Calculated properties

| Compound | Symmetry | Method | Computed E_gap [eV] |
|---|---|---|---|
| La2NiGa6 | Fm-3m | hybrid DFT (HSE06) | 0.0 |